RbMg4Sb3 in P4/mmm, tetragonal | r²SCAN | hole effective mass (harmonic mean over directions): 0.563 m_0
Mg2PbGeP2As2 in C2, monoclinic | LDA | hole effective mass (harmonic mean over directions): 0.170 m_0 | ΔH_mix relative to MgGePAs (I212121) and MgPbPAs (I212121): 2.980 meV atom⁻¹
Cs3SO4F in P-43m, cubic | mBJ (remark: doubtful) | hole effective mass (harmonic mean over directions): 4.264 m_0
KIrSe2 in R3m | r²SCAN | hole effective mass (harmonic mean over directions): 0.965 m_0
Cd4Br5Cl3 in Pm | MS1 | hole effective mass (harmonic mean over directions): 1.649 m_0
Cd2Si2P3As in C2 | r²SCAN+D4 | hole effective mass (harmonic mean over directions): 0.259 m_0
PoTe3Cl4 in Cm, monoclinic | r²SCAN+D3(BJ) (remark: doubtful) | hole effective mass (harmonic mean over directions): 1.909 m_0
NaKCd2As2 in P4mm, tetragonal | r²SCAN (remark: doubtful) | hole effective mass (harmonic mean over directions): 0.157 m_0
LuCaPO in R-3m, rhombohedral | r²SCAN | hole effective mass (harmonic mean over directions): 2.010 m_0
Li2CdI4 in I-42m, tetragonal | r²SCAN | hole effective mass (harmonic mean over directions): 0.977 m_0
HgBe2SSe2 in P3m1 | PBEsol | hole effective mass (harmonic mean over directions): 0.282 m_0 | modulus of rigidity (Hill average): 32.41 GPa | Hill Young's modulus E_H: 83.93 GPa | c11: 103.2 GPa | c12: 39.37 GPa
SrSnP2O8 in P-3, trigonal | BLYP | hole effective mass (harmonic mean over directions): 2.004 m_0
LiTaO2 in P6_3/mmc, hexagonal | r²SCAN+D3(BJ) | hole effective mass (harmonic mean over directions): 0.659 m_0
RbCdInBr6 in P312, trigonal | r²SCAN | hole effective mass (harmonic mean over directions): 2.296 m_0
Sr3La3P3Te2Se in Cm, monoclinic | optB88-vdW | hole effective mass (harmonic mean over directions): 0.488 m_0
AlInW2O8 in P-3m1, trigonal | PBEsol (remark: doubtful) | hole effective mass (harmonic mean over directions): 2.889 m_0
Ba2MgCdZn2Se6 in C2/m, monoclinic | WC (remark: doubtful) | hole effective mass (harmonic mean over directions): 0.909 m_0
Ag2InGaO4 in Pnnm | r²SCAN (remark: doubtful) | hole effective mass (harmonic mean over directions): 1.255 m_0
In4Al2AsP5 in P3m1, trigonal | TASK | hole effective mass (harmonic mean over directions): 0.290 m_0
InAl3P3Sb in P3m1, trigonal | LDA | hole effective mass (harmonic mean over directions): 0.275 m_0
Li2ScRhO4 in P2/m, monoclinic | TASK | hole effective mass (harmonic mean over directions): 2.053 m_0
MgGeF6 in Fm-3m, cubic | r²SCAN (remark: doubtful) | hole effective mass (harmonic mean over directions): 2.778 m_0
CsLiSnBr5Cl in P1, triclinic | PBEsol (remark: doubtful) | hole effective mass (harmonic mean over directions): 1.942 m_0
CaCu2Se2 in P-3m1, trigonal | vdW-DF-C09 | hole effective mass (harmonic mean over directions): 0.290 m_0
B2Al4P5As in P3m1, trigonal | LDA | hole effective mass (harmonic mean over directions): 0.367 m_0
Bi2InTe3SeCl in Cm, monoclinic | MS-PBEl (remark: doubtful) | hole effective mass (harmonic mean over directions): 0.333 m_0
ordered Mg0.5Zn0.5Se in Pmn2_1, orthorhombic | r²SCAN (remark: doubtful) | hole effective mass (harmonic mean over directions): 0.682 m_0
Rb2KTeH in P4/mmm, tetragonal | SG4 | hole effective mass (harmonic mean over directions): 0.736 m_0 | modulus of rigidity (Hill average): 10.89 GPa | Hill Young's modulus E_H: 26.16 GPa | c11: 33.22 GPa | c12: 3.26 GPa
RbKNa2SeS in Imm2, orthorhombic | PBEsol (remark: doubtful) | hole effective mass (harmonic mean over directions): 1.280 m_0
MgCd2SSe2 in P3m1, trigonal | r²SCAN | hole effective mass (harmonic mean over directions): 0.585 m_0
BaAlInO4 in P63 | PBEsol+D3(BJ) (remark: doubtful) | hole effective mass (harmonic mean over directions): 2.295 m_0
MgGe2I6 in C2/m | rVV10 (remark: doubtful) | hole effective mass (harmonic mean over directions): 0.987 m_0